First-principles data

Ti3Mn2Ga3 in P-62m | r²SCAN | hyperbolic window width: 0.00 eV | average interband contribution to Im(ε) in the 800–2500 nm range: 42
Ti4Ru5Al in P4/mmm | r²SCAN | Ti 3d PDOS per atom integrated over occupied states: 2.7 | barycentre of the filled part of the Ti 3d band referenced to the Fermi energy: -2.48 eV | Ru 4d PDOS per atom integrated over occupied states: 7.4 | barycentre of the filled part of the Ru 4d band referenced to the Fermi energy: -2.63 eV | Al 3p PDOS per atom integrated over occupied states: 2.1 | barycentre of the filled part of the Al 3p band referenced to the Fermi energy: -3.57 eV
K2TbYSe4 in P2/m | HSE06 (remark: 4f levels left out) | calculated bandgap energy: 2.72 eV
Sc4InC2Bi in P-6m2 | r²SCAN | total DOS at the Fermi energy calculated with SOC: 0.40 per eV per atom
La4GaSn3 in Pmm2 | r²SCAN | Drude plasma frequency: 2.10 eV | root-mean-square Fermi velocity: 3.21 ×10⁵ m/s | λ × ρ0: 39.0 ×10⁻¹⁶ Ω m² | smallest intraband plasma frequency: 0.90 eV | maximum plasma energy ħω_p: 3.27 eV | ρλ along the most favorable axis: 16.8 ×10⁻¹⁶ Ω m²
Ba3V4O13 in C2/c | r2SCAN shifted to the HSE06 gap | refractive index at 589 nm at 47° to the c axis: 1.93 | index of refraction for b-polarized light (589 nm): 1.94 | index of refraction at 589 nm along a principal axis tilted 26° from a: 1.99
Zr3Ni2Si3 in Cmcm | r²SCAN | Zr 4d PDOS per atom integrated over occupied states: 3.2 | barycentre of the filled part of the Zr 4d band referenced to the Fermi energy: -2.20 eV | Ni 3d PDOS per atom integrated over occupied states: 8.9 | barycentre of the filled part of the Ni 3d band referenced to the Fermi energy: -2.40 eV | Si 3p PDOS per atom integrated over occupied states: 3.1 | barycentre of the filled part of the Si 3p band referenced to the Fermi energy: -3.43 eV
LiTa2H6 in C2/m | r²SCAN | Drude plasma frequency: 4.51 eV | root-mean-square Fermi velocity: 4.70 ×10⁵ m/s | λ × ρ0: 12.5 ×10⁻¹⁶ Ω m² | smallest intraband plasma frequency: 0.58 eV | maximum plasma energy ħω_p: 5.64 eV | ρλ along the most favorable axis: 8.19 ×10⁻¹⁶ Ω m²
SrAuZn2Al in Imm2 | r²SCAN | ε2^inter(3 eV): 7.8 | ε2^inter(5 eV): 4.3
Ba6P2N in P21/c | r2SCAN+rVV10 | Ba–N nearest-neighbor distance: 2.62 Å | Ba–P nearest-neighbor distance: 3.23 Å
CsFeBr4 in Pnma | r2SCAN+U+rVV10 shifted to the HSE06 gap | index of refraction along a at a wavelength of 589 nm: 1.95 | index of refraction for b-polarized light (589 nm): 1.92 | refractive index n in the crystallographic c direction at λ = 589 nm: 1.94
La2Au5Ge3 in Ibam | r²SCAN | Drude plasma frequency: 3.27 eV | root-mean-square Fermi velocity: 4.68 ×10⁵ m/s | λ × ρ0: 22.8 ×10⁻¹⁶ Ω m² | smallest intraband plasma frequency: 3.20 eV | maximum plasma energy ħω_p: 3.33 eV | ρλ along the most favorable axis: 22.0 ×10⁻¹⁶ Ω m²
Li2AgAsS4 in I-42m | r²SCAN | ΔE(VB1–VB2): 0.74 eV
NaLiPdF5 in C2/c | HSE06 | calculated bandgap energy: 2.83 eV
CeRu2CP in Cmcm | r²SCAN | barycentre of the filled part of the C 2p band referenced to the Fermi energy: -4.41 eV | P 3p PDOS per atom integrated over occupied states: 3.4 | barycentre of the filled part of the P 3p band referenced to the Fermi energy: -4.94 eV
Sc4Rh3Au in P4/mmm | r²SCAN | ε2^inter(3 eV): 6.5 | ε2^inter(5 eV): 12
ZrTeS in C2/m | r2SCAN+rVV10 | CIE 1976 lightness: 71 | CIELAB a*: 1 | color parameter b*: 16 | chroma (C*ab): 16
BaZnBe2O4 in P-62c | r²SCAN | electron effective mass m*: 0.59 mₑ
La2Au3Ge in Fmmm | r²SCAN | ε2^inter(0.5 eV): 58 | ε2^inter(0.75 eV): 40 | ε2^inter(1 eV): 41 | ε2^inter(1.25 eV): 27 | ε2^inter(1.5 eV): 21 | ε2^inter(2 eV): 13
SrIrGa3 in Cmcm | r²SCAN | ħω_p (intraband, unscreened): 3.46 eV | smallest principal Drude plasma energy ħω_p: 3.18 eV | lowest-energy plasmon: 13.05 eV | −ε′/ε″ (633 nm): 0.21 | percentage of solar radiation absorbed by an opaque slab: 42 % | luminous transmittance of a 10 nm thick film: 25 %
CdGaAlSe4 in I-4 | r2SCAN+rVV10 | Al–Se nearest-neighbor distance: 2.40 Å | Ga–Se nearest-neighbor distance: 2.41 Å | Cd–Se nearest-neighbor distance: 2.65 Å
Nb3CS3 in P21/m | r²SCAN | ε2^inter(0.5 eV): 16 | ε2^inter(0.75 eV): 15 | ε2^inter(1 eV): 20 | ε2^inter(1.25 eV): 17 | ε2^inter(1.5 eV): 18 | ε2^inter(2 eV): 20
Ba2Ag2Se3 in C2/m | r2SCAN+rVV10 | bandgap pressure coefficient αP: 42.3 meV/GPa | calculated dE_g/d ln V: -1.97 eV | calculated direct-gap volume deformation potential aV: -1.97 eV | hydrostatic bulk modulus: 46.6 GPa
Pd12SnSb3 in P4/mmm | r²SCAN | mean atomic volume: 16.2 Å³ per atom